Computed values

crystal, case, theory, remark, result
tantalum-doped In2O3 (Ia-3) containing 9.5×10²⁰ cm⁻³ of substitutional Ta_In (3.12% of that sublattice), "periodic array of neutral dopants, site beside 6 O, at the undoped r2SCAN lattice, site symmetry 2, no spin-orbit coupling", HSE06 on r2SCAN geometries, "not checked against measurements; another form is close in energy, and other methods may prefer it", Fermi level above the conduction band edge 1.693 eV
"Sb-doped ZnO (P63mc, 2.08% of Zn sites substituted, 8.8×10²⁰ cm⁻³)", "periodic array of neutral dopants, at the undoped r2SCAN lattice, site symmetry 3m, no spin-orbit coupling", DFT (r2SCAN), "not checked against measurements; another form is close in energy, and other methods may prefer it", Fermi level above the conduction band edge (undoped host with as many electrons in rigid bands) 1.060 eV; density of states at the Fermi level (undoped host with as many electrons in rigid bands) 1.7e+21 per eV per cm³